Simulation summary

| crystal | space group | case | expt. | theory | result |
|---|---|---|---|---|---|
| silicon(IV) oxide | #198 | - | a = 7.16 Å (β-cristobalite); SiO2 (phase not stated): density 2.66 g/cm³ (298 K) | DFT-PBEsol | lattice parameter along the a axis 7.174 Å; calculated density 2.162 g/cm3; mean nearest-neighbor separation 1.615 Å; minimum Si–neighbor distance d_min 1.609 Å |
| Pb3SSe2 | #71 | under biaxial strain of +2.4% in the (001) plane | - | DFT-PBE | lattice parameter along the a axis 4.448 Å; unit-cell edge length b 6.304 Å; unit cell dimension c 12.82 Å; calculated density 7.496 g/cm3; mean nearest-neighbor separation 3.065 Å; minimum first-shell distance around S 3.029 Å |
| ErCo9Ge2 | #141 | - | - | DFT-PBE | lattice parameter along the a axis 9.739 Å; unit cell dimension c 6.387 Å |
| YInN2 | P-3m1 | at 4 GPa | - | DFT-PBEsol | lattice parameter along the a axis 3.356 Å; unit cell dimension c 16.16 Å; calculated density 7.322 g/cm3; mean nearest-neighbor separation 2.355 Å; minimum first-shell distance around In 2.340 Å; maximum distance from In to its first-shell neighbors 2.342 Å |
| SrMn5As3 | Cmcm | - | - | DFT-PBE | lattice parameter along the a axis 3.768 Å; unit-cell edge length b 12.61 Å; unit cell dimension c 12.18 Å |
| MnInAl | #69 | - | - | DFT-PBEsol | lattice parameter along the a axis 5.531 Å; unit-cell edge length b 8.414 Å; unit cell dimension c 9.145 Å; calculated density 6.140 g/cm3; mean nearest-neighbor separation 2.569 Å; minimum first-shell distance around In 2.672 Å |
| Ti2AgCu | #99 | - | - | DFT-PBE | lattice parameter along the a axis 3.195 Å; unit cell dimension c 6.202 Å; calculated density 7.005 g/cm3; mean nearest-neighbor separation 2.703 Å; minimum first-shell distance around Ti 2.646 Å; maximum distance from Ti to its first-shell neighbors 3.306 Å |
| In2CTe | #160 | under biaxial strain of +2% in the (0001) plane | - | DFT-PBE | lattice parameter along the a axis 4.093 Å; unit cell dimension c 21.89 Å; calculated density 5.792 g/cm3; mean nearest-neighbor separation 2.410 Å; minimum first-shell distance around In 2.201 Å; maximum distance from In to its first-shell neighbors 2.387 Å |
| Ni11Ge2Se4 | #99 | under biaxial strain of -1.2% in the (001) plane | - | rev-vdW-DF2 | lattice parameter along the a axis 3.559 Å; unit cell dimension c 18.36 Å; calculated density 7.903 g/cm3; mean nearest-neighbor separation 2.386 Å; minimum first-shell distance around Ni 2.290 Å; maximum distance from Ni to its first-shell neighbors 2.651 Å |
| TaCrAlC | #164 | P = 15 GPa | - | DFT (r2SCAN) | lattice parameter along the a axis 2.917 Å; unit cell dimension c 12.91 Å; calculated density 9.492 g/cm3; mean nearest-neighbor separation 2.175 Å |
| In4C2Sn | R3m | +1.5% biaxial strain in the (0001) plane | - | rev-vdW-DF2 | lattice parameter along the a axis 3.644 Å; unit cell dimension c 40.52 Å; calculated density 6.436 g/cm3; mean nearest-neighbor separation 2.517 Å; minimum first-shell distance around Sn 2.921 Å; maximum distance from Sn to its first-shell neighbors 2.921 Å |
| ordered Hf0.25Zr0.25Ti0.5Si | #6 | - | - | DFT (LDA) | lattice parameter along the a axis 5.083 Å; unit-cell edge length b 3.664 Å; unit cell dimension c 6.620 Å; calculated density 6.435 g/cm3; mean nearest-neighbor separation 2.500 Å; conventional-cell β 90.11 deg |